First-principles data

PBEsol run on GaAuMg2Se4 [No. 121] finished: volume = 25 Å³/atom
BEEF-vdW run on WSiC2 [No. 186] finished: volume = 12 Å³/atom